Computed values

compound  symmetry  method  lowest optical phonon at the zone centre (negative if imaginary) [cm⁻¹]
Rb3SeO4H  P-43m  MACE-MPA-0 (machine-learned potential)  46.19